Calculations on PbTiO₃ perovskite ((111) film at +2% biaxial strain, monoclinic Cm, pseudocubic axes named in order a ≤ b ≤ c) with LDA (remark: not checked against measurements; the cell is polar, so this may be a frozen ferroelectric's response) yield a P_ionic from formal oxidation states of 48.6 μC cm⁻².

Calculations on an O atom (bonded to 1 In and 3 Zn; 3.47 Å from the defect) (the lower in coupling of 2 such) at an O vacancy with one H 4.2 Å away (charge -1; as H on metal; the missing O was bonded to 2 In and 2 Zn; the metals nearest to the vacant site are In at 1.6 Å, Zn at 2.0 Å, Zn at 2.5 Å, In at 3.1 Å and Zn at 3.3 Å) in amorphous In-Zn-O with In:Zn = 1:2 with LAK on r²SCAN geometries (remark: such values missed their lab check; a learned potential made the glass; it may ionize in a larger cell; metals trap two of the electrons, and in HSE06 such forms are almost never as stable as charge +1) yield a NQCC C_Q for ¹⁷O of -2.63 MHz.